Zn3SnTe4 (space group No. 123), under an applied pressure of 1 GPa / DFT-LDA / density of states within about 0.2 eV of the Fermi energy 0.300 states/eV per atom